Calculated properties

reaction Cu(P(CH3)3)(acac)* → Cu(acac)* + P(CH3)3* on Al/Cu-terminated η2-CuAl(001) (axes b < c < a), acac: acetylacetonate by rev-vdW-DF2 (remark: this method missed its lab check) → intrinsic activation energy of the surface step, from the adsorbed reactant 0.76 eV, transition-state energy relative to the gas-phase reactant -2.50 eV
splitting of chemisorbed AlH<sub>2</sub>(CH<sub>3</sub>) into adsorbed AlH(CH<sub>3</sub>) and a hydrogen adatom on Al-terminated NiAl(100) by r2SCAN+rVV10//rev-vdW-DF2 (remark: the same calculation in rev-vdW-DF2 missed its lab check) → intrinsic activation energy of the surface step, from the adsorbed reactant 0.47 eV, transition-state energy relative to the gas-phase reactant -2.59 eV
reaction Ru(tmm)(CO)3* → Ru(CH2C(CH)CH2)(CO)3* + H* on Ru(0001) precovered with 7.5 CO per nm², 1.59 nm² cell, tmm: trimethylenemethane by r2SCAN+rVV10//rev-vdW-DF2 (remark: the same calculation in rev-vdW-DF2 missed its lab check on clean surfaces' barriers) → intrinsic activation energy of the surface step, from the adsorbed reactant 0.45 eV, transition-state energy relative to the gas-phase reactant -2.76 eV, difference in gas-referenced transition-state energy between the covered and clean surfaces (covered − clean) 0.85 eV
reaction Ni(dmap)2* → Ni(dmap)* + dmap* on Ni/Si-terminated NiSi(111) precovered with 13.0 Si per nm², 1.54 nm² cell, dmap: 1-dimethylamino-2-propoxide by optB88-vdW//rev-vdW-DF2 (remark: the same calculation in rev-vdW-DF2 missed its lab check on clean surfaces' barriers; the search may have missed a lower arrangement of the layer) → intrinsic activation energy of the surface step, from the adsorbed reactant 0.07 eV, transition-state energy relative to the gas-phase reactant -1.92 eV
surface dissociation step HCHO* + * → CH<sub>2</sub>* + O* on Si/Ti-terminated Ti<sub>5</sub>Si<sub>3</sub>(0001) by optB88-vdW//rev-vdW-DF2 (remark: the same calculation in rev-vdW-DF2 missed its lab check; the program warned about an electronic state) → intrinsic activation energy of the surface step, from the adsorbed reactant 0.59 eV, transition-state energy relative to the gas-phase reactant -2.56 eV
bond scission in adsorbed CH<sub>3</sub>CH<sub>2</sub>CH<sub>2</sub>CH<sub>2</sub> yielding CH<sub>3</sub>CH<sub>2</sub>CH<sub>2</sub>CH* + H* on the Si/Ti-terminated (131) plane of the C54 polymorph of TiSi<sub>2</sub> (Miller indices for a < b < c) by rev-vdW-DF2 (remark: this method missed its lab check) → intrinsic activation energy of the surface step, from the adsorbed reactant 0.78 eV
the reaction N2H4* → NH2NH* + H* on Mo(110) precovered with 7.1 CO per nm², 1.12 nm² cell by r2SCAN+rVV10//rev-vdW-DF2 (remark: the same calculation in rev-vdW-DF2 missed its lab check on clean surfaces' barriers) → intrinsic activation energy of the surface step, from the adsorbed reactant 1.21 eV, reverse activation barrier from the separately adsorbed products 1.94 eV, difference in gas-referenced transition-state energy between the covered and clean surfaces (covered − clean) -0.06 eV
the reaction SiCl4* → SiCl3* + Cl* on Si-terminated CoSi2(111) precovered with 3.4 (Cp) per nm², 1.49 nm² cell by RPBE//rev-vdW-DF2 (remark: the barrier may be too high, as the path starts above the reactants' lowest state; the surface itself rearranges; the layer rearranges into a higher form than its reference, and a lower one may exist; the search may have missed a lower arrangement of the layer; the barrier may be too low, as DFT didn't follow the whole path; the reactant is unbound in this method, so this means little) → intrinsic activation energy of the surface step, from the adsorbed reactant 2.04 eV
CO<sub>2</sub>(ads) → CO(ads) + O(ads) on Ir(211) at an O precoverage of 9.1 nm⁻², 1.09 nm² cell by r2SCAN+rVV10//rev-vdW-DF2 (remark: the same calculation in rev-vdW-DF2 missed its lab check on clean surfaces' barriers; the layer has a lower arrangement that the search missed; the layer rearranges into a higher form than its reference, and a lower one may exist; the search may have missed a lower arrangement of the layer) → intrinsic activation energy of the surface step, from the adsorbed reactant 0.98 eV, transition-state energy relative to the gas-phase reactant 0.57 eV
surface dissociation step RuH(PF<sub>3</sub>)<sub>3</sub>* + * → Ru(PF<sub>3</sub>)<sub>3</sub>* + H* on Al/Ru-terminated RuAl(110) by optB88-vdW//rev-vdW-DF2 (remark: the same calculation in rev-vdW-DF2 missed its lab check; the saddle has no imaginary mode on a rigid slab) → intrinsic activation energy of the surface step, from the adsorbed reactant 0.02 eV
dissociation of Rh(cyclo[C(CH<sub>2</sub>)CHCHCHCH])(CHD)* into Rh(CHD)* and cyclo[C(CH<sub>2</sub>)CHCHCHCH]* on the Rh(100) surface, chd: 1,3-cyclohexadiene by rev-vdW-DF2 (remark: this method missed its lab check; an adsorbate's ring lies on the surface, and has nearly left its metal) → intrinsic activation energy of the surface step, from the adsorbed reactant 0.19 eV
splitting of surface-bound CoCl<sub>2</sub> into surface-bound CoCl and Cl on the Al/Co-terminated (110) face of CoAl already carrying 17.6 adsorbed cobalt atoms per square nanometer, 0.91 nm² cell by RPBE//rev-vdW-DF2 (remark: may include the slab's own magnetism; it may split as it lands; the barrier may be too high, as the path starts above the reactants' lowest state) → intrinsic activation energy of the surface step, from the adsorbed reactant 0.46 eV
reaction TaCp2(NH)* → TaCp(NH)* + (Cp)* on N-terminated ε-TaN(10-11) by r2SCAN+rVV10//rev-vdW-DF2 (remark: the same calculation in rev-vdW-DF2 missed its lab check; the barrier may be far too high, as the path may not begin at the reactant's lowest pose; an earlier saddle may be higher) → intrinsic activation energy of the surface step, from the adsorbed reactant 0.77 eV
reaction HfCpNCl2* → HfNCl2* + (Cp)* on Hf/N-terminated HfN(100) by rev-vdW-DF2 (remark: this method missed its lab check; the saddle is mainly another motion than the bond's breaking) → intrinsic activation energy of the surface step, from the adsorbed reactant 1.83 eV
Si<sub>3</sub>H<sub>8</sub>(ads) → SiH<sub>3</sub>SiHSiH<sub>3</sub>(ads) + H(ads) on Si-terminated RhSi(011), MnP structure with axes b < a < c, at an Cl precoverage of 8.8 nm⁻², 1.58 nm² cell by optB88-vdW//rev-vdW-DF2 (remark: the same calculation in rev-vdW-DF2 missed its lab check on clean surfaces' barriers; the barrier may be far too high, as the path may not begin at the reactant's lowest pose; the layer rearranges into a higher form than its reference, and a lower one may exist; the barrier may be too low, as DFT didn't follow the whole path) → intrinsic activation energy of the surface step, from the adsorbed reactant 0.58 eV, transition-state energy relative to the gas-phase reactant 0.02 eV
SiCl<sub>4</sub>* → SiCl<sub>3</sub>* + Cl* step on Si-terminated TaSi<sub>2</sub>(10-12) at a N(CH<sub>3</sub>)<sub>2</sub> precoverage of 3.9 nm⁻², 1.53 nm² cell by optB88-vdW//rev-vdW-DF2 (remark: the same calculation in rev-vdW-DF2 missed its lab check on clean surfaces' barriers; the barrier may be too low, as DFT didn't follow the whole path) → intrinsic activation energy of the surface step, from the adsorbed reactant 1.16 eV, transition-state energy relative to the gas-phase reactant 0.62 eV
splitting of chemisorbed MoOBr into adsorbed MoBr and an oxygen adatom on Si-terminated Mo<sub>5</sub>Si<sub>3</sub>(110) by r2SCAN+rVV10//rev-vdW-DF2 (remark: the same calculation in rev-vdW-DF2 missed its lab check; the saddle has no imaginary mode on a rigid slab) → intrinsic activation energy of the surface step, from the adsorbed reactant 0.39 eV
Al(CH<sub>3</sub>)<sub>3</sub>* → Al(CH<sub>3</sub>)<sub>2</sub>* + CH<sub>3</sub>* over RhAl(110) terminated by Al and Rh, CH<sub>3</sub> precoverage 7.9 nm⁻², 1.01 nm² cell by rev-vdW-DF2 (remark: this method missed its lab check on clean surfaces' barriers; an adsorbed state may be short-lived; the barrier may be too high, as the path starts above the reactants' lowest state) → intrinsic activation energy of the surface step, from the adsorbed reactant 1.55 eV
reaction iPr-amd* → CH3CH(CH3)NCCH3* + CH3CH(CH3)N* on Al/Cu-terminated θ-CuAl2(101), iPr-amd: N,N'-diisopropylacetamidinate by rev-vdW-DF2 (remark: this method missed its lab check) → intrinsic activation energy of the surface step, from the adsorbed reactant 1.16 eV